Calculated properties

transition-state theory on r²SCAN+rVV10 gives pentakis(dimethylamido)tantalum adsorbed on a full inhibitor layer of (dimethylamino)trimethylsilane (bound by SiMe3(NMe2) + H* → SiC3H9* + C2H7N; 2.8 per nm²), less one molecule per cell, on a-SiO2 slab with 4.1 surface OH per nm² (1.45 nm² cell) (remark: not checked against measurements; one patch of a glass that a learned potential made; the slab has a lower form; with estimated vibrations) a log10 of the rate constant of molecular desorption in s⁻¹ (150 °C) of 12.6.